DFT results

Mo3VHf2Si3 [#38] by r²SCAN => V–neighbour distance averaged over the 11 closest atoms 2.802 Å